r2SCAN predicts that Co5Ir3 (space group Cmmm) has a heat of formation of 0.06 eV/atom.

r2SCAN predicts that Ti<sub>2</sub>VMo (space group Fm-3m) has a heat of formation of -0.05 eV/atom.

r²SCAN+U predicts that Tl<sub>2</sub>AgUBr<sub>8</sub> (space group P2/m) has a heat of formation of -1.07 eV/atom.

r2SCAN predicts that YSc<sub>5</sub>Ir<sub>6</sub> (space group Cmmm) has a heat of formation of -1.05 eV/atom.